Computed values

| formula | symmetry | case | method | volume [Å³ per atom] |
|---|---|---|---|---|
| SnCsBr2Cl | P4/mmm | - | PET-OMat-S (machine-learned potential) | 39.3 |
| Al5Nb | P6322 | - | GGA-PBEsol | 16.1 |
| In2PSb | P-4m2 | - | PET-MAD-S 1.6 (machine-learned potential) | 30.1 |
| PdNiGe2 | P21/m | SL with (m, n) = (1, 1) | MACE-MPA-0 (machine-learned potential) | 15.1 |